Calculated properties

We ran rVV10 on triclinic C12H24N2S2 (space group P-1, no. 2) (external pressure of 4.5 GPa) and found that its electron effective mass is 2.60 m_e.